{"formula": "Ti2CuGe", "sg": "P4/mmm", "xc": "HSE12s", "computed bandgap [eV]": 0.00}